Mn₂TiO₅ (P1̄, triclinic)
functional: HSE06
calculated Eg: 2.64 eV

Y₄AlSe₂ (Cmcm, orthorhombic)
functional: HSE06
calculated Eg: 0.00 eV

Ba₂U₂O₇ (Fd3̄m, cubic)
functional: HSE06
calculated Eg: 2.26 eV

TiB₃₁CN₃₁ (R3m, rhombohedral)
functional: HSE06
calculated Eg: 4.51 eV

GdHf3Ti8O23F (P1)
functional: r2SCANh
calculated Eg: 4.61 eV

RuTeSe (P2₁3, cubic), start: r²SCAN
functional: GW (G0W0 from r2SCAN)
calculated Eg: 0.54 eV

NASICON-type TlTi₂(PO₄)₃
functional: HSE06
calculated Eg: 4.12 eV

DyY₂In₃O₉ (P6₃cm, hexagonal)
functional: HSE06
remark: 4f levels left out
calculated Eg: 3.58 eV

Pt₂PdSn (P4/mmm, tetragonal)
functional: r2SCAN
calculated Eg: 0.00 eV

Ba₂YBiO₆ (R3̄, rhombohedral)
functional: HSE06
calculated Eg: 3.99 eV

SrCu₂O₂ (I4₁/amd, tetragonal)
functional: DD-r2SCANH with spin-orbit coupling
calculated Eg: 3.53 eV
measured: band gap 3.3 eV (298 K)

Cs₂Cu₃GaS₄ (Ibam, orthorhombic)
functional: HSE06
calculated Eg: 2.77 eV